Calculated properties

| crystal | symmetry | case | functional | mean nearest-neighbor separation [Å] | slab thickness between the outermost nuclei [Å] | smallest interatomic separation [Å] |
|---|---|---|---|---|---|---|
| (100) CuBiOTe surface | P4/nmm | film thickness 4.0 Å | PBEsol | 2.263 | 2.445 | 2.107 |